Calculated properties

Crystal	Symmetry	Method	Calculated band gap [eV]
CdZnO2	Pmn2_1	DFT-HSE06	1.47
Sr2InUS6	R3	DFT-HSE06	2.40
C16H20O	P-1	DFT-HSE06	5.26
PtSe2F	P-1	DFT-HSE06	0.70
C20H32Ag2N6O6P2	P-1	DFT-HSE06	3.58
Ba6SbP3	P2_1/m	r²SCAN+rVV10	0.78
Ra3Cm2MoO9	P-3m1	DFT-r2SCAN	1.29
SrGeTeO6	P312	GW (G0W0@r²SCAN)	6.11
Y2RhCu2	C2/m	DFT-r2SCAN	0.00
Au2TeS	Cm	DFT-HSE06	0.00
Sr2ZnHfSe5	Cmc21	DFT-HSE06	1.36
PbZnBr4	I4_1/amd	r²SCAN+rVV10	3.72